{"formula": "ferroelectric o-phase (Pca21) Hf0.5Zr0.5O2 (001) layer between two grounded W (110) contacts", "case": "8 cation planes thick, ordered alloy, bcc W strained to fit the film, abrupt single-domain model, polarization counted from cubic fluorite, with 1/2 O added for each outermost cation at its top interface, polarized toward the top interface, planes counted from the interface that the polarization points away from", "xc": "r2SCAN+rVV10", "remark": "not checked against measurements", "mean cation Bader charge q_Bader in cation plane 7 [e]": 2.66, "mean cation Bader charge q_Bader in cation plane 8 [e]": 2.43}
{"formula": "ferroelectric o-phase (Pca21) Hf0.5Zr0.5O2 (001) layer between two grounded Hf (0001) contacts", "case": "8 cation planes thick, ordered alloy, hcp Hf strained to fit the film, abrupt single-domain model, polarization counted from cubic fluorite, planes counted from the interface that the polarization points away from", "xc": "r2SCAN+rVV10", "remark": "not checked against measurements; the electrode is strained by up to 5.1%", "mean cation Bader charge q_Bader in cation plane 7 [e]": 2.66, "mean cation Bader charge q_Bader in cation plane 8 [e]": 2.06}
{"formula": "a shorted capacitor of polar (Pca21) Hf0.5Zr0.5O2 (001) between Mo(110) electrodes", "case": "8 cation planes thick, ordered alloy, bcc Mo strained to fit the film, abrupt single-domain model, polarization counted from cubic fluorite, with La in place of all the outermost cations and 1/2 O removed for each outermost cation at its top interface, polarized away from the top interface, planes counted from the interface that the polarization points away from", "xc": "r2SCAN+rVV10", "remark": "not checked against measurements", "mean cation Bader charge q_Bader in cation plane 7 [e]": 2.66, "mean cation Bader charge q_Bader in cation plane 8 [e]": 2.27}
{"formula": "wurtzite Al0.67Sc0.33N(0001) slab between two TiN(001) contacts held at equal potential", "case": "8 cation planes thick, ordered alloy with zigzag chains of the rarer cation, rock-salt TiN strained to fit the film, abrupt single-domain model, planes counted from the interface that the polarization points away from", "xc": "r2SCAN+rVV10", "remark": "not checked against measurements; the electrode is strained by up to 5.6%", "mean cation Bader charge q_Bader in cation plane 7 [e]": 2.22, "mean cation Bader charge q_Bader in cation plane 8 [e]": 2.14}
{"formula": "(0001)-oriented WZ Al0.67Sc0.33N between two shorted SrRuO3(001) electrodes terminated by RuO2 planes", "case": "8 cation planes thick, ordered alloy with zigzag chains of the rarer cation, cubic perovskite SrRuO3 strained to fit the film, single domain, planes counted from the interface that the polarization points away from", "xc": "r2SCAN+rVV10", "remark": "not checked against measurements; the electrode is strained by up to 6.2%; an electrode reconstructed; an interface reacted", "mean cation Bader charge q_Bader in cation plane 7 [e]": 2.23, "mean cation Bader charge q_Bader in cation plane 8 [e]": 2.23}
{"formula": "Al(111)/w-Al0.67Sc0.33N(0001)/Al(111) capacitor in short circuit", "case": "8 cation planes thick, ordered alloy with zigzag chains of the rarer cation, fcc Al strained to fit the film, abrupt single-domain model, with 1/3 N removed and 1/3 O added for each outermost cation at its top interface, polarized toward the top interface, planes counted from the interface that the polarization points away from", "xc": "r2SCAN+rVV10", "remark": "not checked against measurements; an electrode reconstructed", "mean cation Bader charge q_Bader in cation plane 7 [e]": 2.23, "mean cation Bader charge q_Bader in cation plane 8 [e]": 1.91}
{"formula": "V(110)/w-AlN(0001)/V(110) capacitor in short circuit", "case": "8 cation planes thick, bcc V strained to fit the film, abrupt single-domain model, planes counted from the interface that the polarization points away from", "xc": "r2SCAN+rVV10", "remark": "not checked against measurements", "mean cation Bader charge q_Bader in cation plane 7 [e]": 2.40, "mean cation Bader charge q_Bader in cation plane 8 [e]": 1.89}
{"formula": "a shorted capacitor of polar (Pca21) Hf0.5Zr0.5O2 (001) between Al(111) electrodes", "case": "8 cation planes thick, ordered alloy, fcc Al strained to fit the film, abrupt single-domain model, polarization counted from cubic fluorite, planes counted from the interface that the polarization points away from", "xc": "r2SCAN+rVV10", "remark": "not checked against measurements; the electrode is strained by up to 6.9%", "mean cation Bader charge q_Bader in cation plane 7 [e]": 2.67, "mean cation Bader charge q_Bader in cation plane 8 [e]": 2.30}